Simulation summary

At the HSE06+D3(BJ) level, a 2D form of ThOHCl (R-3m) (1L nanosheet) shows an ionization energy of 8.8 eV.

According to GGA-PBEsol, the (100) face of KBiO2 (C2/c) (film 6.4 angstroms in thickness) has an ionization energy of 5.0 eV.

According to LDA, the (11-20) surface of Cs3GaF6 (R-3) (13.4 Å film) has an ionization energy of 6.8 eV.

At the TM level, the (100) face of AgMnO2 (C2/m) (film 10.7 angstroms in thickness) (remark: not the ground state) shows an ionization energy of 4.7 eV.

According to HISS, a 2D form of HfSSe (C2/m) (1L nanosheet) has an ionization energy of 6.8 eV.

At the HSE level, the (010) face of RbSbF3Br (P-1) (film 20.4 angstroms in thickness) shows an ionization energy of 6.6 eV.

At the r²SCAN+rVV10 level, the (001) surface of BiMnO3 (Pnma) (10.8 Å film) shows an ionization energy of 4.6 eV.

According to r²SCAN+D3(BJ), the (11-20) surface of BeCd4SSe4 (R3m) (6.2 Å film) has an ionization energy of 6.0 eV.